Computed values

formula; space group; system; method; result
cubic MoPbF6; Fm-3m; -; HSE06; net spin moment 0.2 μB per atom
rhombohedral GaTlF6; R-3; -; PBEsol; CBM effective mass 0.55 m0
CaAu2; P6/mmm; -; LAK; E_f -0.8 eV/atom
orthorhombic CuLi7; Cmmm; same cell size and shape as Ag7Cu; HISS; N(E) within ~0.2 eV of EF 0.357 states/eV per atom